DFT results

- Tl2InGaSe4 in I-42m: DFT (LDA) wavenumber of the lowest-lying optical phonon at the Brillouin zone centre (negative if imaginary) 15.93 cm-1
- InSb in P4/mmm: DFT-PBEsol wavenumber of the lowest-lying optical phonon at the Brillouin zone centre (negative if imaginary) 17.46 cm-1
- wurtzite GaP, -1% isotropic strain within the (10-10) plane: DFT (LDA) wavenumber of the lowest-lying optical phonon at the Brillouin zone centre (negative if imaginary) 69.90 cm-1
- ordered Na<sub>0.5</sub>Li<sub>0.5</sub>BiO<sub>3</sub> in R3: MACE-MPA-0 (machine-learned potential) wavenumber of the lowest-lying optical phonon at the Brillouin zone centre (negative if imaginary) 87.33 cm-1
- ordered InAs<sub>0.5</sub>P<sub>0.5</sub> in P-4m2: PET-OMAD-S (machine-learned potential) wavenumber of the lowest-lying optical phonon at the Brillouin zone centre (negative if imaginary) 58.44 cm-1
- K<sub>2</sub>PtC<sub>2</sub> in P-3m1, +3.6% [11-20]/[1-100] shear strain: DFT-PBE wavenumber of the lowest-lying optical phonon at the Brillouin zone centre (negative if imaginary) 51.77 cm-1
- Ba2PbO4 in Pbam: DFT-PBEsol wavenumber of the lowest-lying optical phonon at the Brillouin zone centre (negative if imaginary) 58.41 cm-1, mean electronic dielectric constant ε<sub>∞</sub> 5.020, long-wavelength refractive index n<sub>∞</sub> averaged over polarisation directions 2.241
- PbCdI₄ in R3̄m: r2SCAN+rVV10 wavenumber of the lowest-lying optical phonon at the Brillouin zone centre (negative if imaginary) 15.71 cm-1
- δ-WN in P-6m2, +2% biaxial strain in the (0001) plane, other dimensions held: PET-MAD-S 1.6 (machine-learned potential) wavenumber of the lowest-lying optical phonon at the Brillouin zone centre (negative if imaginary) 347.7 cm-1
- BAl<sub>2</sub>As<sub>2</sub>Sb in P3m1: PET-OMat-S (machine-learned potential) wavenumber of the lowest-lying optical phonon at the Brillouin zone centre (negative if imaginary) 55.65 cm-1
- RuCuAl<sub>4</sub> in Cmmm: DFT-PBEsol wavenumber of the lowest-lying optical phonon at the Brillouin zone centre (negative if imaginary) -62.18 cm-1
- ZrCl, free-standing 2D crystal, biaxial in-plane strain ε = +0.8%: DFT-PBEsol wavenumber of the lowest-lying optical phonon at the Brillouin zone centre (negative if imaginary) 82.97 cm-1
- GaB2As3 in Imm2, -0.5% biaxial strain in the (001) plane: DFT-PBE wavenumber of the lowest-lying optical phonon at the Brillouin zone centre (negative if imaginary) 96.86 cm-1
- P in Cmce, +0.8% isotropic strain within the (010) plane: PBE+D4 wavenumber of the lowest-lying optical phonon at the Brillouin zone centre (negative if imaginary) 94.57 cm-1
- ordered GaAs<sub>0.75</sub>P<sub>0.25</sub> in P-43m, lattice fixed to that of In<sub>4</sub>As<sub>3</sub>P: GFN1-xTB (tight binding) wavenumber of the lowest-lying optical phonon at the Brillouin zone centre (negative if imaginary) 75.18 cm-1
- Sc<sub>5</sub>InN<sub>6</sub> in P2/m, ε_[010] = +1%, uniaxial: MACE-MPA-0 (machine-learned potential) wavenumber of the lowest-lying optical phonon at the Brillouin zone centre (negative if imaginary) 117.9 cm-1
- CuAl in Fd-3m: DFT (LDA) wavenumber of the lowest-lying optical phonon at the Brillouin zone centre (negative if imaginary) 136.7 cm-1
- GeSi<sub>11</sub> in Pmm2, ε_[010] = +1%, uniaxial: GFN1-xTB (tight binding) wavenumber of the lowest-lying optical phonon at the Brillouin zone centre (negative if imaginary) 79.96 cm-1
- NbP in I4<sub>1</sub>md, +0.5% isotropic strain within the (100) plane: DFT-PBEsol wavenumber of the lowest-lying optical phonon at the Brillouin zone centre (negative if imaginary) 183.6 cm-1
- YGaAl<sub>2</sub>N<sub>4</sub> in Cm: PET-OMat-S (machine-learned potential) wavenumber of the lowest-lying optical phonon at the Brillouin zone centre (negative if imaginary) 126.6 cm-1
- RuNiAl<sub>2</sub> in P4/mmm, +2% isotropic strain within the (001) plane: PET-OMat-S (machine-learned potential) wavenumber of the lowest-lying optical phonon at the Brillouin zone centre (negative if imaginary) 148.7 cm-1
- PTaO<sub>4</sub> in Cmmm: MACE-MPA-0+D3(BJ) (machine-learned potential) wavenumber of the lowest-lying optical phonon at the Brillouin zone centre (negative if imaginary) -177.6 cm-1
- ZrTi3O8 in Cmmm, +1.5% shear strain between [100] and [010]: rigid-ion Morse (force field) wavenumber of the lowest-lying optical phonon at the Brillouin zone centre (negative if imaginary) 200.6 cm-1
- In2GaScTe6 in P-6m2: MACE-MPA-0 (machine-learned potential) wavenumber of the lowest-lying optical phonon at the Brillouin zone centre (negative if imaginary) -81.88 cm-1
- theta-TaN, -2% isotropic strain within the (0001) plane: MACE-MPA-0 (machine-learned potential) wavenumber of the lowest-lying optical phonon at the Brillouin zone centre (negative if imaginary) 431.7 cm-1
- antiperovskite Ca<sub>3</sub>SnO in Pm-3m, ε_[001] = +2.25%, uniaxial: DFT-PBE wavenumber of the lowest-lying optical phonon at the Brillouin zone centre (negative if imaginary) 97.65 cm-1
- CrFe2Al in Fm-3m: DFT-PBEsol (remark: doubtful) wavenumber of the lowest-lying optical phonon at the Brillouin zone centre (negative if imaginary) 226.8 cm-1
- α-BeO, -0.5% isotropic strain within the (0001) plane: DFT-PBEsol wavenumber of the lowest-lying optical phonon at the Brillouin zone centre (negative if imaginary) 322.4 cm-1, mean electronic dielectric constant ε<sub>∞</sub> 3.123; vs experimental value: unstrained BeO (P63mc): electronic permittivity 3 (optical dielectric constant)
- ordered Ge<sub>0.9</sub>Si<sub>0.1</sub> in I-4m2: Tersoff (force field) wavenumber of the lowest-lying optical phonon at the Brillouin zone centre (negative if imaginary) 81.54 cm-1
- AlPS<sub>4</sub> in I222: DFT (LDA) (remark: doubtful: it relaxed to a cell whose proportions differ from the given one's by over 8%) wavenumber of the lowest-lying optical phonon at the Brillouin zone centre (negative if imaginary) 70.59 cm-1
- NbSSe, free-standing 2D crystal, biaxial in-plane strain ε = +2%: DFT-PBE wavenumber of the lowest-lying optical phonon at the Brillouin zone centre (negative if imaginary) 143.3 cm-1
- ordered Cd<sub>0.5</sub>Zn<sub>0.5</sub>S<sub>0.75</sub>Se<sub>0.25</sub> in P3m1, lattice fixed to that of Mg<sub>2</sub>Zn<sub>2</sub>S<sub>3</sub>Se: PET-OMat-S (machine-learned potential) wavenumber of the lowest-lying optical phonon at the Brillouin zone centre (negative if imaginary) 31.19 cm-1